Simulation summary

bare Mo(110) versus amorphous SiO2 with 4.1 OH per nm², initial uptake of Hf(NO3)4 with no inhibitor, precursor at 10 Pa
functional: transition-state theory on optB88-vdW//r²SCAN+rVV10 (no better than guessing on published processes)
remark: r2SCAN+rVV10 missed its lab check on sticking probabilities; first steps on ideal surfaces, not a film's selectivity; one patch of a glass that a learned potential made; the limits are for a further step that takes 1 s or no time; the slab has a lower form; this approach missed its lab check on selectivity; uptake on Mo(110) may be too high
lower limit of log10 of the uptake rate on Mo(110) over that on SiO2 (150 °C): 0.0
upper limit of log10 of the uptake rate on Mo(110) over that on SiO2 (150 °C): 1.5